Simulation summary

crystal	symmetry	theory	distance to the next valence band [eV]
monoclinic AgAsS2	No. 15	r²SCAN	0.08
monoclinic Sb2TeS2	No. 12	r²SCAN+rVV10	0.01
triclinic C7H6S5	No. 2	r²SCAN+rVV10	0.01
LiBrO4·3H2O	P63mc	r²SCAN+rVV10	0.06
monoclinic CaZn2Br6·6H2O	No. 12	r²SCAN+rVV10	0.02
monoclinic RbBe2F5	No. 5	r²SCAN	0.03
trigonal RbK3(SeO3)2	No. 147	r²SCAN	0.20
hexagonal KZn(CO3)F	No. 188	r²SCAN	0.18
monoclinic Tl3La2ScS6	No. 12	r²SCAN+rVV10	1.03
Ba2ZnAsN	P21/m	r²SCAN+rVV10	0.49
Sr2LaGaO5	Fmmm	r²SCAN	0.09
orthorhombic SmAlO3	No. 62	r²SCAN	0.00